Simulation summary

Task: estimate the DFT (r2SCAN) result for Ca3Rh3Ge8 [C2/m, #12].
Answer: resistivity times mean free path along worst axis 40.4 ×10⁻¹⁶ Ω m²

Task: estimate the DFT (r2SCAN) result for Zr2Se [P63/mmc, #194].
Answer: resistivity times mean free path along worst axis 47.3 ×10⁻¹⁶ Ω m²

Task: estimate the DFT (r2SCAN) result for Sc3Pt3Al2 [P63/mcm].
Answer: resistivity times mean free path along worst axis 17.0 ×10⁻¹⁶ Ω m²

Q: What does DFT (r2SCAN) give for Y2CuAu3 [P4mm, #99]?
A: The resistivity times mean free path along worst axis is 17.2 ×10⁻¹⁶ Ω m².

Task: estimate the DFT (r2SCAN) result for MgZn2Ga5 [Immm, #71].
Answer: resistivity times mean free path along worst axis 14.4 ×10⁻¹⁶ Ω m²

Q: What does DFT (r2SCAN) give for Pd7Pt2Bi2 [Imm2, #44]?
A: The resistivity times mean free path along worst axis is 17.7 ×10⁻¹⁶ Ω m².

Q: What does DFT (r2SCAN) give for Y2Ir2Ga [C2/c, #15]?
A: The resistivity times mean free path along worst axis is 43.9 ×10⁻¹⁶ Ω m².

Q: What does r²SCAN+rVV10 give for CrSnTe3 [P21/m, #11]?
A: The resistivity times mean free path along worst axis is 67.8 ×10⁻¹⁶ Ω m² and the spin polarisation of current is -20 %.

Q: What does DFT (r2SCAN) give for Y5CuAg4 [P4/mmm, #123]?
A: The resistivity times mean free path along worst axis is 18.1 ×10⁻¹⁶ Ω m².

Q: What does DFT (r2SCAN) give for Zr12ZnAl3 [P4/mmm, #123]?
A: The resistivity times mean free path along worst axis is 16.4 ×10⁻¹⁶ Ω m².

Q: What does DFT (r2SCAN) give for ScRuCuZn [Pmmm, #47]?
A: The resistivity times mean free path along worst axis is 30.6 ×10⁻¹⁶ Ω m².

Q: What does DFT (r2SCAN) give for YAu11In [C2/m, #12]?
A: The resistivity times mean free path along worst axis is 19.9 ×10⁻¹⁶ Ω m².

Task: estimate the DFT (r2SCAN) result for Ti5RhPd4 [P4/mmm, #123].
Answer: resistivity times mean free path along worst axis 13.3 ×10⁻¹⁶ Ω m²

Q: What does DFT (r2SCAN) give for Y2TaNi9 [P4/mmm, #123]?
A: The resistivity times mean free path along worst axis is 39.5 ×10⁻¹⁶ Ω m².

Q: What does DFT (r2SCAN) give for LiGd2RhO6 [P21/c, #14]?
A: The resistivity times mean free path along worst axis is 238 ×10⁻¹⁶ Ω m² and the spin polarisation of current is 100 %.

Task: estimate the DFT (r2SCAN) result for Sc4TeSe2 [Cmcm].
Answer: resistivity times mean free path along worst axis 33.3 ×10⁻¹⁶ Ω m²

Q: What does r²SCAN+rVV10 give for AgIn12Bi6 [R-3, #148]?
A: The resistivity times mean free path along worst axis is 22.1 ×10⁻¹⁶ Ω m².

Q: What does DFT (r2SCAN) give for Y6PtSn2 [P-62m]?
A: The resistivity times mean free path along worst axis is 84.8 ×10⁻¹⁶ Ω m² and the spin polarisation of current is 16 %.

Q: What does DFT (r2SCAN) give for LaTaNbRu2 [I-4m2, #119]?
A: The resistivity times mean free path along worst axis is 19.3 ×10⁻¹⁶ Ω m².

Q: What does DFT (r2SCAN) give for SrLa2Au3 [P4/mmm]?
A: The resistivity times mean free path along worst axis is 22.5 ×10⁻¹⁶ Ω m².

Task: estimate the DFT (r2SCAN) result for Fe2Pd8In [C2/m, #12].
Answer: resistivity times mean free path along worst axis 16.0 ×10⁻¹⁶ Ω m² and spin polarisation of current 60 %

Task: estimate the DFT (r2SCAN) result for Ca3Hf2NbN6 [C2/m, #12].
Answer: resistivity times mean free path along worst axis 26.1 ×10⁻¹⁶ Ω m²

Q: What does r²SCAN+rVV10 give for K8CaSe6 [I-42m, #121]?
A: The resistivity times mean free path along worst axis is 563 ×10⁻¹⁶ Ω m².

Q: What does DFT (r2SCAN) give for La2Cu3InGe4 [P-4m2, #115]?
A: The resistivity times mean free path along worst axis is 124 ×10⁻¹⁶ Ω m².

Task: estimate the DFT (r2SCAN) result for Rh2AuGe4 [R-3m, #166].
Answer: resistivity times mean free path along worst axis 16.2 ×10⁻¹⁶ Ω m²

Task: estimate the DFT (r2SCAN) result for Rh2Bi3 [P63/mmc, #194].
Answer: resistivity times mean free path along worst axis 17.2 ×10⁻¹⁶ Ω m²

Q: What does DFT (r2SCAN) give for AgAu7In2Bi2 [C2/m, #12]?
A: The resistivity times mean free path along worst axis is 23.6 ×10⁻¹⁶ Ω m².

Task: estimate the DFT (r2SCAN) result for Ca6Pt2In [Immm, #71].
Answer: resistivity times mean free path along worst axis 56.9 ×10⁻¹⁶ Ω m² and spin polarisation of current -15 %

Task: estimate the DFT (r2SCAN) result for Pd6B [Fddd, #70].
Answer: resistivity times mean free path along worst axis 11.9 ×10⁻¹⁶ Ω m²

Q: What does DFT (r2SCAN) give for FeCo2Pt8 [C2/m]?
A: The resistivity times mean free path along worst axis is 17.2 ×10⁻¹⁶ Ω m² and the spin polarisation of current is 24 %.

Q: What does DFT (r2SCAN) give for V4InGaN2 [P-6m2, #187]?
A: The resistivity times mean free path along worst axis is 170 ×10⁻¹⁶ Ω m².

Task: estimate the DFT (r2SCAN) result for Y2Sc6Zr [P-62m, #189].
Answer: resistivity times mean free path along worst axis 40.0 ×10⁻¹⁶ Ω m² and spin polarisation of current 3 %